Computed values

Co1 Mo5 Ta6 in Immm, #71, (001) slab, 6.7 Å film / MACE-MPA-0 (machine-learned potential) / surface energy: 2.83 J/m^2
Ag1 Cu6 in Immm, #71, (110) slab, 10.5 Å film / SG4 (remark: doubtful: it includes the strain energy of another functional's geometry) / surface energy: 1.50 J/m^2
ZrNbSb in Pnma, (100) surface, 14.7 Å film / HSE06 hybrid DFT (remark: doubtful: it includes the strain energy of another functional's geometry) / surface energy: 2.30 J/m^2
Ge1 O4 Ti1 in C2/m, #12, (110) slab, 3.5 Å film / r2SCAN meta-GGA / surface energy: 0.62 J/m^2
MnRhP in Pnma, (001) surface, 14.0 Å film / rMS-RPBEl (remark: doubtful: it includes the strain energy of another functional's geometry) / surface energy: 1.49 J/m^2
Mn1 Ni5 in P-62m, #189, (10-10) slab, 3.7 Å film / MEAM (force field) / surface energy: 1.84 J/m^2
Sc4 Zr1 in I4/m, #87, (110) slab, 15.2 Å film / r2SCAN+SOC (remark: doubtful: it includes the strain energy of another functional's geometry) / surface energy: 1.35 J/m^2
GaAlAsSb in Pmm2, (100) surface, 6.3 Å film / WC (remark: doubtful: it includes the strain energy of another functional's geometry) / surface energy: 0.73 J/m^2
Al4 Co5 Ti1 in P4/mmm, #123, (101) slab, 8.4 Å film / DFT (PBEsol) / surface energy: 2.97 J/m^2
Br6 Cs2 Mn1 in Fm-3m, #225, (110) slab, 11.2 Å film / HSE06 hybrid DFT / surface energy: 0.09 J/m^2
Lu1 O6 Sc1 Y2 in P-6m2, #187, (11-20) slab, 3.6 Å film / r2SCAN+D3(BJ)-ATM / surface energy: 1.29 J/m^2
Fe1 Nb2 O6 in C2/m, #12, (010) slab, 7.5 Å film / DFT (PBEsol) / surface energy: 0.74 J/m^2
Al1 Cu4 Zn4 in I4/mmm, #139, (110) slab, 11.0 Å film / DFT-LDA (remark: doubtful: it includes the strain energy of another functional's geometry) / surface energy: 1.62 J/m^2
Al5 Co1 Cu4 in C2/m, #12, (100) slab, 5.0 Å film / DFT (PBEsol) / surface energy: 1.82 J/m^2
Co1 Cu6 Ni1 in P3m1, #156, (11-20) slab, 6.2 Å film / DFT (PBEsol) / surface energy: 2.12 J/m^2
Pd6Sb2P in P-62m, (10-10) surface, 18.0 Å film / HSE06 hybrid DFT (remark: doubtful: it includes the strain energy of another functional's geometry) / surface energy: 0.65 J/m^2
Au2 Pd1 Ti1 in Pmmn, #59, (001) slab, 9.9 Å film / r2SCAN meta-GGA / surface energy: 1.39 J/m^2
Al3 Co1 Cu1 Ni1 in P4mm, #99, (110) slab, 4.1 Å film / r2SCAN meta-GGA (remark: doubtful: it includes the strain energy of another functional's geometry) / surface energy: 1.77 J/m^2
Au1 In8 in I4/mmm, #139, (100) slab, 14.7 Å film / DFT (PBEsol) (remark: doubtful: the cells may differ in a second way, such as a distortion that only some of them made, so their differences needn't come from the stated change) / surface energy: 0.49 J/m^2
Cd1 Mg1 S1 Se1 in Pmc2$_1$, #26, (010) slab, 14.4 Å film / PET-OMAD-S+D3(BJ) (machine-learned potential) / surface energy: 0.57 J/m^2
YScPt2 in Fm-3m, (110) surface, 9.5 Å film / r2SCAN+SOC / surface energy: 1.06 J/m^2
Cu1 In1 Se3 Sr1 in P2$_1$/m, #11, (010) slab, 10.1 Å film / HISS+SOC (remark: doubtful: it includes the strain energy of another functional's geometry) / surface energy: 0.43 J/m^2
CaSb in P63/mmc, (10-10) surface, 12.3 Å film / PET-MAD-S 1.6 (machine-learned potential) (remark: doubtful: the cells may differ in a second way, such as a distortion that only some of them made, so their differences needn't come from the stated change) / surface energy: 0.57 J/m^2
Ir1 Rh1 W1 in P2$_1$/m, #11, (010) slab, 10.8 Å film / r2SCAN meta-GGA / surface energy: 2.75 J/m^2
Cd1 Hg4 S1 Se4 in I-4m2, #119, (100) slab, 8.6 Å film / PET-OMat-S (machine-learned potential) / surface energy: 0.14 J/m^2
Ca1 In4 Zn1 in Cmcm, #63, (110) slab, 4.3 Å film / HSE06 hybrid DFT (remark: doubtful: it includes the strain energy of another functional's geometry) / surface energy: 0.59 J/m^2
Ge1 N4 Si2 in P2$_1$/m, #11, (010) slab, 7.4 Å film / r2SCAN meta-GGA / surface energy: 2.75 J/m^2
Co1 Fe2 Ni1 in Pmmm, #47, (110) slab, 8.1 Å film / vdW-DF2 (remark: doubtful: it includes the strain energy of another functional's geometry) / surface energy: 1.74 J/m^2
SrCuAsF in P4/nmm, (100) surface, 10.2 Å film / HSE06 hybrid DFT (remark: doubtful: it includes the strain energy of another functional's geometry) / surface energy: 0.62 J/m^2
Cd1 Hg3 Te4 in R3m, #160, (11-20) slab, 11.5 Å film / r2SCAN meta-GGA / surface energy: 0.18 J/m^2
Al4 As4 Cd1 Se1 in R3m, #160, (11-20) slab, 6.1 Å film / DFT-LDA (remark: doubtful: it includes the strain energy of another functional's geometry) / surface energy: 0.82 J/m^2
perovskite CaNbO$_3$, (100) slab, 11.3 Å film / SevenNet-0 (machine-learned potential) / surface energy: 0.92 J/m^2